First-principles data

Q: What does r²SCAN give for rhombohedral ZrCaN₂ in R3̄m, no. 166?
A: The formation energy is -1.8 eV/atom.

Task: estimate the r²SCAN+rVV10 result for monoclinic Zn₂HgSe₃ in Cc, no. 9.
Answer: formation energy -0.6 eV/atom

Q: What does r²SCAN give for Sc3MgC4 in Immm?
A: The formation energy is -0.5 eV/atom.

Q: What does r²SCAN give for Ta2AlC MAX phase in P63/mmc?
A: The formation energy is -0.6 eV/atom.

Task: estimate the r²SCAN result for cubic CdAuSb in F4̄3m, no. 216.
Answer: formation energy -0.1 eV/atom

Q: What does r²SCAN+rVV10 give for monoclinic Pb₂Rh₃S₂ in C2/m, no. 12?
A: The formation energy is -0.4 eV/atom.

Q: What does r²SCAN give for NbO(PO4) in Cc?
A: The formation energy is -2.7 eV/atom.

Task: estimate the r²SCAN result for tetragonal Ag₂Zr in I4/mmm, no. 139.
Answer: formation energy 0.0 eV/atom